DFT results

[r2SCAN-D4//ωB97X-D3(BJ)] the gas-phase dissociative ionization e⁻ + CH2CHO → C2H3 + O⁺ + 2 e⁻, parent molecule: vinoxy radical (remark: not checked against measurements): Eth (thermochemical, 0 K) = 19.23 eV
[B2GP-PLYP-D3(BJ)//ωB97X-D3(BJ)] the gas-phase dissociative ionization e⁻ + CF3NF2 → NF2CF2⁺ + F + 2 e⁻, parent molecule: pentafluoromethylamine (remark: this method's mean absolute error is over its lab check's limit): Eth (thermochemical, 0 K) = 14.00 eV